DFT results

* S-MgCuAl₂, Co incorporated on the Cu sublattice (Co_Cu), 1 in every 8 substituted: MACE-MPA-0 (machine-learned potential) energy of substitution -0.57 eV
* TiSSe in P3m1, 2D sheet, 1-layer slab: MS2 work function 5.44 eV
* intermetallic Hf₄AgCu in C2/m: GGA-PBEsol density of states within about 0.2 eV of the Fermi energy 0.483 states/eV per atom
* (101̄0)-oriented 2H-carborundum surface in P6₃mc, 10.6 Å film with H-terminated surfaces: HSE06@PBE computed band-gap energy 3.70 eV; vs measured: bulk SiC (2H, P63mc): band gap 3.3 eV
* PtNiGe₂ (platinum nickel germanide) in P2₁/m, (010) surface plane, 5.5 Å slab: r2SCAN+rVV10 work function 4.79 eV
* GaAl2P3 in P3m1, (11-20) surface, 3.8 Å film: LDA E_vac − E_VBM 6.04 eV
* FeNiB2 in Pmn21: LDA (remark: doubtful) density of states within about 0.2 eV of the Fermi energy 0.267 states/eV per atom
* SiC3 in R3m, (11-20) surface, 8.5 Å film: GGA-PBEsol surface energy γ 2.19 J/m^2
* SrAl₂Si₂ (strontium aluminum silicide) in P3̄m1, neutral Si vacancy (V_Si), supercell of 30 atoms: GGA-PBEsol density of states within about 0.4 eV of the Fermi energy 0.226 states/eV per atom
* SbGa₂AlP₄ in C2: PET-OMAD-S (machine-learned potential) volume 21.0 Å3/atom
* cubic SrF2 in Fm-3m, (111) surface, 16.9 Å film: GGA-PBE E_vac − E_VBM 7.67 eV; vs measured: SrF2 (Fm-3m): ionisation energy 10.96 eV (printed as work function, Fermi energy plus half the gap)
* Ru3Pt in Imm2: MACE-MPA-0 (machine-learned potential) volume 14.2 Å3/atom